Simulation summary

At the DFT (r2SCAN) level, TiGe2 on CdS(10-10) shows an interface energy of 1.02 J/m².
According to DFT (r2SCAN), InAs(001) with a V overlayer has an interface energy of -0.124 J/m².
According to DFT (r2SCAN), Ge(110) with a Cr3Si overlayer has an interface energy of 1.71 J/m².
At the DFT (r2SCAN) level, HfSi on Si(001), with segregated W shows an interface energy of 1.67 J/m².
At the DFT (r2SCAN) level, ZnTe(001) with a TiGe2 overlayer shows an interface energy of 0.981 J/m².
According to DFT (r2SCAN), TiSi2 on InP(110) has an interface energy of 1.30 J/m².
According to DFT (r2SCAN), InGaAs2(110) with a HfSi overlayer has an interface energy of 1.00 J/m².
At the DFT (r2SCAN) level, SiGe(110) with a Ta overlayer shows an interface energy of 0.582 J/m².
According to DFT (r2SCAN), InGaP2(001) with a Pd overlayer has an interface energy of -2.15 J/m².
According to DFT (r2SCAN), AlGaAs2(110) with an Os overlayer has an interface energy of 1.96 J/m².
According to DFT (r2SCAN), Mo on BeTe(110) has an interface energy of 1.68 J/m².
At the DFT (r2SCAN) level, SiGe(110) with a Bi overlayer shows an interface energy of 0.606 J/m².
At the DFT (r2SCAN) level, ZnSe(110) with a ZrSi overlayer shows an interface energy of -0.482 J/m².
At the DFT (r2SCAN) level, InAs(110) with a Sc3Si5 overlayer shows an interface energy of -0.0655 J/m².
At the DFT (r2SCAN) level, Si(110) with a Ca5Ge3 overlayer shows an interface energy of 0.523 J/m².
At the DFT (r2SCAN) level, AlAs(001) with a PtGa2 overlayer shows an interface energy of 0.991 J/m².